According to PBEsol, PdRuO2 [R-3m] has a density of states within about 0.2 eV of the Fermi energy of 0.726 states/eV per atom, an average Fermi velocity of 3.361 10⁵ m/s, an unscreened plasma energy averaged over polarisation directions of 4.778 eV, a basal-plane Drude plasma energy ħω_p of 5.714 eV, a ħω_p,c of 1.781 eV and an orientation-averaged ρλ product of 8.351 10⁻¹⁶ Ω m².

According to HSE06, Sc6Mg2BO [Fm-3m] (remark: doubtful: the average over energy may be far from the value at the Fermi level itself, and can even change the other way) has a density of states within about 0.2 eV of the Fermi energy of 0.753 states/eV per atom.

At the PBEsol level, PdPtTiY [F-43m] (keeping the YScPtPd lattice) shows a density of states within about 0.2 eV of the Fermi energy of 1.207 states/eV per atom and an average Fermi velocity of 3.058 10⁵ m/s.

According to HSEsol, TaNi5Al4 [P4/mmm] has a density of states within about 0.2 eV of the Fermi energy of 0.379 states/eV per atom.

According to optB88-vdW, CoPtNiSi3 [R3m] has a density of states within about 0.2 eV of the Fermi energy of 0.507 states/eV per atom.

At the HSE06 level, CrNb3C4 [Pm-3m] (biaxially strained by +2% in the (001) plane) shows a density of states within about 0.2 eV of the Fermi energy of 0.256 states/eV per atom, a spin polarization P close to the Fermi level of -15.49 %, a largest atomic spin magnetic moment of 2.553 μ_B, a strain energy Es of 17.33 meV atom⁻¹ and an average in-plane stress (tensile positive) of 12.69 GPa.

At the r²SCAN level, Ba2N2H [C2/c] shows a density of states within about 0.2 eV of the Fermi energy of 0.392 states/eV per atom.

At the PBEsol level, RuPtCuAl3 [Amm2] shows a density of states within about 0.2 eV of the Fermi energy of 0.500 states/eV per atom, a Voigt–Reuss–Hill shear modulus of 71.82 GPa, a VRH Young's modulus of 188.2 GPa, an unscreened plasma energy averaged over polarisation directions of 4.707 eV, an orientation-averaged ρλ product of 11.03 10⁻¹⁶ Ω m² and a Voigt-Reuss-Hill Poisson ratio ν_VRH of 0.310.

According to PBEsol, Ti2VSi3 [Amm2] (at 12 GPa) has a density of states within about 0.2 eV of the Fermi energy of 0.601 states/eV per atom.

According to OFR2, Ni2YSi2 [I4/mmm] has a density of states within about 0.2 eV of the Fermi energy of 0.609 states/eV per atom.

At the rev-vdW-DF2 level, Al2Pt2LuMg [P-3m1] (keeping the MgLaPt2Al2 lattice) shows a density of states within about 0.2 eV of the Fermi energy of 0.505 states/eV per atom.

According to r²SCAN, InAu3Sc4 [R-3m] (biaxially strained by +1% in the (10-10) plane) has a density of states within about 0.2 eV of the Fermi energy of 0.679 states/eV per atom, a strain energy Es of 2.022 meV atom⁻¹ and an average in-plane stress (tensile positive) of 1.512 GPa.

At the r²SCAN level, B2 GaCo [Pm-3m] (applied [001]–[110] shear of +2.25%) shows a density of states within about 0.2 eV of the Fermi energy of 0.628 states/eV per atom, an average Fermi velocity of 2.620 10⁵ m/s, a strain energy Es of 2.244 meV atom⁻¹ and a tangential stress of 2.782 GPa.

At the HISS+SOC level, HfTiCu [P4/nmm] shows a density of states within about 0.2 eV of the Fermi energy of 0.324 states/eV per atom.

At the r2SCAN+D3(BJ)-ATM level, Hf3ON [R3m] (keeping the Hf3CN lattice) shows a density of states within about 0.2 eV of the Fermi energy of 0.363 states/eV per atom.

According to HSEsol, Al3PtLu2 [R-3m] (keeping the La2PtAl3 lattice) has a density of states within about 0.2 eV of the Fermi energy of 0.519 states/eV per atom.